Ba3WO6 (P21/c) / optB86b-vdW (remark: doubtful: it includes the strain energy of another functional's geometry) / ΔEf: -2.9 eV/atom
Sc2Rh3Ga (No. 164) / r2SCAN / lattice constant a: 4.430 Å / unit-cell parameter c: 10.85 Å